Task: estimate the r2SCAN result for a freestanding 1.91-nm-thick (110)-oriented thin film of orthorhombic zirconium disilicide (space group Cmcm, orthorhombic) (32-layer slab, Si-terminated on both sides, outermost Si–Si interlayer spacing 0.37 Å before relaxation, transport along [001] at 300 K, projected onto atomic spheres).
Answer: share of the ballistic conductance (layer 7 from the top, Si) 1.3 %, share of the ballistic conductance (layer 8 from the top, Si) 1.0 %, share of the ballistic conductance (layer 9 from the top, Si) 1.7 %, share of the ballistic conductance (layer 10 from the top, Zr) 4.6 %, share of the ballistic conductance (layer 11 from the top, Zr) 4.4 % and share of the ballistic conductance (layer 12 from the top, Si) 0.9 %